Computed values

When the (110) surface of CrB4 in Immm (4.8 Å film) is calculated with PBE (remark: doubtful), the density of states N(E) averaged over approximately E<sub>F</sub> ± 0.2 eV is 0.503 states/eV per atom.
When the (001) surface of FeTi2S4 in C2/m (15.0 Å film) is calculated with r²SCAN+rVV10 (remark: doubtful), the density of states N(E) averaged over approximately E<sub>F</sub> ± 0.2 eV is 0.408 states/eV per atom.
We ran LDA on E-phase TiNiSi (001) (film 13.9 angstroms in thickness) and found that its density of states N(E) averaged over approximately E<sub>F</sub> ± 0.2 eV is 0.699 states/eV per atom.
We ran PBEsol on tetragonal LaRhGe<sub>3</sub> in I4mm and found that its density of states N(E) averaged over approximately E<sub>F</sub> ± 0.2 eV is 0.316 states/eV per atom.
When a (11-20) film of Ni (about 8 Å thick, with Fe for the outermost Ni) is calculated with PBE, the density of states N(E) averaged over approximately E<sub>F</sub> ± 0.2 eV is 1.319 states/eV per atom, the degree of spin polarisation around E<sub>F</sub> is -66.29 % and the maximum local spin moment is 2.947 Bohr magnetons.
We ran PW91 on orthorhombic IrCuGe<sub>2</sub> (010) in Pnnm (film 6.6 angstroms in thickness) and found that its density of states N(E) averaged over approximately E<sub>F</sub> ± 0.2 eV is 0.582 states/eV per atom.
We ran LDA on romarchite (SnO) and found that its density of states N(E) averaged over approximately E<sub>F</sub> ± 0.2 eV is 0.037 states/eV per atom.
We ran PBEsol on cubic LiNiCdIn (110) in F-43m (film 9.0 angstroms in thickness) and found that its density of states N(E) averaged over approximately E<sub>F</sub> ± 0.2 eV is 0.438 states/eV per atom.